DFT results

DFT (PBEsol) predicts that a P-for-C substitution in Ca2Si3C (R32, #155) (1 in every 4 substituted) has a density of states within about 0.4 eV of the Fermi energy of 0.318 states/eV per atom.